First-principles data

## Ni3GeTe2, 2D sheet, two layers, turned 180°, Te over Te
r2SCAN+rVV10 results
work function: 4.39 eV

## Ti2PSe2, 2D sheet, two layers, parallel, Se over Ti
TM results
work function: 5.33 eV

## Mn2SSe2, 2D sheet, two layers, turned 180°, Se over S
HSE12s results
remark: doubtful
work function: 6.11 eV